Calculated properties

cubic InNbRu$_2$ (space group #225)
functional: r2SCAN
volume: 15.9 Å³/atom

HfTi3N4 (space group P63/mmc), (10-11) surface
functional: r2SCAN
surface energy: 2.12 J/m2

NiAs-type IrSb (21$\bar{3}$0) surface
functional: r2SCAN
work function: 4.93 eV

monoclinic AgTaO$_3$ (silver tantalate) (space group #12), (001) slab, slab: large
functional: the study of adsorption in HSE06+D4 (starting from r²SCAN's structures)
adsorption energy of CO by HSE06+D4: -0.94 eV